* Si(111), with one H on each top Si atom, etch step (*Si)SiI3 + I(g) → *Si• + SiI4(g) (I• breaking the last Si-Si back bond), 1.15 nm² cell: r2SCAN+rVV10 (remark: this method missed its lab check on barriers; a lower path may exist; its electronic state is in doubt; semilocal DFT tends to lower or remove radicals' barriers) activation energy E$_{a}$, referenced to the adsorbed state 1.18 eV, E$_{TS}$ − E$_{products}$(ads) 1.29 eV